Computed values

Mg2Cs2Te3 (C2/m) by r2SCAN+rVV10 with independent particles and HSE06's gap, at 589 nm → birefringence Δn at 589 nm for a photon energy below the direct gap 0.025, sub-direct-gap refractive index n(589 nm) 2.28